L12 TaRh3
functional: DFT-r2SCAN
remark: not checked against measurements
Ta s contribution to the projected density of states at the Fermi level: 3 %
Ta p contribution to the projected density of states at the Fermi level: 1 %
Ta-d fraction of the projected DOS at the Fermi energy: 10 %
Rh s contribution to the projected density of states at the Fermi level: 3 %
Rh p contribution to the projected density of states at the Fermi level: 4 %
Rh-d fraction of the projected DOS at the Fermi energy: 79 %

half-Heusler MgNiBi in F-43m
functional: DFT-r2SCAN
remark: not checked against measurements
Bi p contribution to the projected density of states at the Fermi level: 41 %

A15 triniobium aluminide in Pm-3n
functional: DFT-r2SCAN
remark: not checked against measurements; the lattice has imaginary phonons at 295 K in one or more functionals
Al s contribution to the projected density of states at the Fermi level: 1 %
Al p contribution to the projected density of states at the Fermi level: 8 %
Al-d fraction of the projected DOS at the Fermi energy: 1 %
Nb s contribution to the projected density of states at the Fermi level: 5 %
Nb p contribution to the projected density of states at the Fermi level: 4 %
Nb-d fraction of the projected DOS at the Fermi energy: 82 %

CaZn2Al2 in I4/mmm
functional: DFT-r2SCAN
remark: not checked against measurements
Ca s contribution to the projected density of states at the Fermi level: 6 %
Ca p contribution to the projected density of states at the Fermi level: 2 %
Ca-d fraction of the projected DOS at the Fermi energy: 9 %
Zn s contribution to the projected density of states at the Fermi level: 8 %
Zn p contribution to the projected density of states at the Fermi level: 16 %
Zn-d fraction of the projected DOS at the Fermi energy: 1 %

Al2NiSc in Cmcm
functional: DFT-r2SCAN
remark: not checked against measurements
Sc s contribution to the projected density of states at the Fermi level: 3 %
Sc p contribution to the projected density of states at the Fermi level: 1 %
Sc-d fraction of the projected DOS at the Fermi energy: 42 %
Al s contribution to the projected density of states at the Fermi level: 3 %
Al p contribution to the projected density of states at the Fermi level: 32 %
Al-d fraction of the projected DOS at the Fermi energy: 1 %

LaPd2Si2 in I4/mmm
functional: DFT-r2SCAN
remark: not checked against measurements
La s contribution to the projected density of states at the Fermi level: 1 %
La p contribution to the projected density of states at the Fermi level: 1 %
La-d fraction of the projected DOS at the Fermi energy: 26 %
lanthanum f character at the Fermi level (normalized to the summed PDOS): 3 %
Pd s contribution to the projected density of states at the Fermi level: 2 %
Pd p contribution to the projected density of states at the Fermi level: 3 %

LaPd in Cmcm
functional: DFT-r2SCAN
remark: not checked against measurements
Pd-d fraction of the projected DOS at the Fermi energy: 8 %

Pd3In in Pm-3m
functional: DFT-r2SCAN
remark: not checked against measurements
Pd s contribution to the projected density of states at the Fermi level: 8 %
Pd p contribution to the projected density of states at the Fermi level: 3 %
Pd-d fraction of the projected DOS at the Fermi energy: 79 %
In s contribution to the projected density of states at the Fermi level: 5 %
In p contribution to the projected density of states at the Fermi level: 4 %

Sc2RuIn in P4/mmm
functional: DFT-r2SCAN
remark: not checked against measurements
In s contribution to the projected density of states at the Fermi level: 2 %
In p contribution to the projected density of states at the Fermi level: 24 %
In-d fraction of the projected DOS at the Fermi energy: 1 %

cubic zirconium trialuminide
functional: DFT-r2SCAN
remark: not checked against measurements
Zr s contribution to the projected density of states at the Fermi level: 3 %
Zr p contribution to the projected density of states at the Fermi level: 1 %
Zr-d fraction of the projected DOS at the Fermi energy: 48 %
Al s contribution to the projected density of states at the Fermi level: 10 %
Al p contribution to the projected density of states at the Fermi level: 33 %
Al-d fraction of the projected DOS at the Fermi energy: 5 %

SrPt3Al2 in P6/mmm
functional: DFT-r2SCAN
remark: not checked against measurements; the lattice has imaginary phonons at 295 K in one or more functionals
Al s contribution to the projected density of states at the Fermi level: 8 %
Al p contribution to the projected density of states at the Fermi level: 36 %
Al-d fraction of the projected DOS at the Fermi energy: 1 %

MgAu2Ga in P6_3/mmc
functional: DFT-r2SCAN
remark: not checked against measurements
Mg s contribution to the projected density of states at the Fermi level: 3 %
Mg p contribution to the projected density of states at the Fermi level: 4 %
Au s contribution to the projected density of states at the Fermi level: 10 %
Au p contribution to the projected density of states at the Fermi level: 12 %
Au-d fraction of the projected DOS at the Fermi energy: 16 %
Ga s contribution to the projected density of states at the Fermi level: 9 %